Simulation summary

Within TASK, C interstitial near the polar-face interfaces of SiO2 on 4H-SiC, model 3 (SiO2/4H-SiC interface #2 (C-face, (000-1)), 5.0 Å on the amorphous SiO2 side, neighbours 1 O + 1 Si for q = +2 and 1 O + 2 Si for q = -2) (remark: one site in one model; shallow levels aren't counted; includes a wider rearrangement of the stack) is found to have a stable charge across the gap of 4H-SiC of 0.00 e.